{"formula": "monoclinic C14H12CoF2O6", "sg": "#14", "xc": "r2SCAN+rVV10", "H–O nearest-neighbor distance [Å]": 0.98, "H–C nearest-neighbor distance [Å]": 1.08, "C–O nearest-neighbor distance [Å]": 1.25, "C–F nearest-neighbor distance [Å]": 1.35, "C–C nearest-neighbor distance [Å]": 1.38, "Co–O nearest-neighbor distance [Å]": 2.04}
{"formula": "orthorhombic AlCs2MnTe4", "sg": "#70", "xc": "r2SCAN+rVV10", "Mn spin moment magnitude (with SOC) [μB]": 3.97}
{"formula": "orthorhombic Ag2InSrZn", "sg": "#44", "xc": "r²SCAN", "ρ × λ (worst axis) [×10⁻¹⁶ Ω m²]": 20.5}
{"formula": "rhombohedral As2Te4Zr5", "sg": "#166", "xc": "r2SCAN+rVV10", "Te 5s orbital occupancy per atom": 1.7, "barycentre of the filled part of the Te 5s band referenced to the Fermi energy [eV]": -11.78, "Te 5p orbital occupancy per atom": 4.3, "barycentre of the filled part of the Te 5p band referenced to the Fermi energy [eV]": -3.53}
{"formula": "monoclinic Br12Cs5Sb2", "sg": "#12", "xc": "r2SCAN+rVV10", "Sb 5s PDOS at E_F (states/eV/Sb atom)": 0.70, "Sb 5p PDOS at E_F (states/eV/Sb atom)": 0.012, "Br 4p PDOS at E_F (states/eV/Br atom)": 0.41}
{"formula": "tetragonal GaNi5Si", "sg": "#123", "xc": "r²SCAN", "bandwidth of hyperbolic dispersion [eV]": 0.00, "absorptive part ε_2 of the interband dielectric function averaged from 800 to 2500 nm": 49}
{"formula": "trigonal Br6CaCsSc", "sg": "#149", "xc": "r2SCAN+rVV10", "density-of-states mass of conduction electrons [mₑ]": 22, "N_C (300 K) [cm^-3]": 2.6e+21, "energy separation to the next conduction band [eV]": 0.00, "hole eff. mass [mₑ]": 6.1, "effective hole mass for density of states calculations [mₑ]": 12, "effective density of states in the valence band at 300 K [cm^-3]": 1.1e+21}
{"formula": "Ba2Te3", "sg": "P-1", "xc": "r2SCAN+rVV10", "Te–Te nearest-neighbor distance [Å]": 3.06, "Ba–Te nearest-neighbor distance [Å]": 3.47}